Simulation summary

1. amorphous SiO2 surface with an OH density of 4.1 nm⁻², bis(cyclopentadienyl)dihydridomolybdenum adsorbed on a full inhibitor layer of bis(dimethylamino)dimethylsilane (bound by SiMe2(NMe2)2 + H* → SiC4H12N* + C2H7N; 2.1 per nm²), less one molecule per cell,, cell footprint 1.45 nm², gas pressure set to 10 Pa: transition-state theory on rev-vdW-DF2//r²SCAN+rVV10 (remark: not checked against measurements; one patch of a glass that a learned potential made; the reference layer relaxed to a lower form; the slab has a lower form; with estimated vibrations) log10 of the equilibrium fractional coverage by the intact molecule at 250 °C, ignoring reactions -7.4
2. bare (110) face of tungsten, MoOCl4 adsorbed on a full inhibitor layer of acetylacetone (enol) (bound by Hacac → C5H7O2* + ½ H2; 2.7 per nm²), less one molecule per cell,, cell footprint 1.48 nm², gas pressure set to 10 Pa: transition-state theory on rev-vdW-DF2//r²SCAN+rVV10 (remark: not checked against measurements; with estimated vibrations) log10 of the equilibrium fractional coverage by the intact molecule at 400 °C, ignoring reactions 0.0